Calculated properties

compound	system	functional	remark	Eth (thermochemical, 0 K) [eV]
gas-phase dissociative electron attachment e⁻ + NbEtF4 → NbF4 + C2H5⁻	-	r²SCAN-D4//ωB97X-D3(BJ)	not checked against measurements	2.63
gas-phase dissociative ionization e⁻ + SiBr(OMe) → Si(OMe)⁺ + Br + 2 e⁻	-	r²SCAN-D4//ωB97X-D3(BJ)	not checked against measurements	10.35
the gas-phase ion-pair formation e⁻ + HfI(NMe2) → HfI⁺ + NMe2⁻ + e⁻	-	PBE0-D3(BJ)//ωB97X-D3(BJ)	not checked against measurements	10.46
the gas-phase dissociative ionization e⁻ + TaFCl2 → TaCl2⁺ + F + 2 e⁻	-	PBE0-D3(BJ)//ωB97X-D3(BJ)	not checked against measurements; a ground state's spin is unsure	14.00
the gas-phase dissociative ionization e⁻ + RuHF2 → RuHF⁺ + F + 2 e⁻	-	B2GP-PLYP-D3(BJ)//ωB97X-D3(BJ)	not checked against measurements	13.72
electron-impact ion-pair formation from gas-phase SiFClBr giving SiClBr⁺ and F⁻	-	r²SCAN-D4//ωB97X-D3(BJ)	not checked against measurements	10.75
gas-phase dissociative ionization e⁻ + Cu(nacnac)(CO) → Cu(nacnac) + CO⁺ + 2 e⁻	nacnac: N,N'-dimethyl-2,4-pentanediiminato	r²SCAN-D4//ωB97X-D3(BJ)	not checked against measurements	15.67
gas-phase ion-pair formation e⁻ + InMe2(SiMe3) → InMe(SiMe3)⁺ + CH3⁻ + e⁻	-	PBE0-D3(BJ)//ωB97X-D3(BJ)	not checked against measurements	7.97
W⁺ + OH + 2e⁻ product channel in the electron ionization of gas-phase W(OH)	-	r²SCAN-D4//ωB97X-D3(BJ)	not checked against measurements; a ground state's spin is unsure	11.94
gas-phase dissociative ionization e⁻ + GaCl2(OPh) → GaCl(OPh)⁺ (rearranged) + Cl + 2 e⁻	-	PBE0-D3(BJ)//ωB97X-D3(BJ)	not checked against measurements	11.45
dissociative electron capture by gaseous AsFCl to give AsCl⁻ and atomic fluorine	-	B2GP-PLYP-D3(BJ)//ωB97X-D3(BJ)	not checked against measurements	3.09
reaction SnCl(NH₂)(g) + e⁻ → SnCl(g) + NH₂⁺(g) + 2e⁻	-	B2GP-PLYP-D3(BJ)//ωB97X-D3(BJ)	not checked against measurements	14.34
the gas-phase dissociative electron attachment e⁻ + MoCp2Me2 → MoCpMe2⁻ + Cp	-	B2GP-PLYP-D3(BJ)//ωB97X-D3(BJ)	not checked against measurements; a ground state's spin is unsure	3.36
the gas-phase dissociative ionization e⁻ + SiHMe2Cl → SiMe2Cl + H⁺ + 2 e⁻	-	PBE0-D3(BJ)//ωB97X-D3(BJ)	not checked against measurements	17.39
gas-phase electron–WOCl₂ collision process yielding the WOCl⁺ fragment ion, a neutral Cl atom and 2 free electrons	-	CCSD(T)//ωB97X-D3(BJ)	not checked against measurements; some of this molecule's thresholds have a large triples correction; a ground state's spin is unsure	13.10
the gas-phase dissociative electron attachment e⁻ + GeH(OH)2 → GeH(OH) + OH⁻	-	PBE0-D3(BJ)//ωB97X-D3(BJ)	not checked against measurements	1.18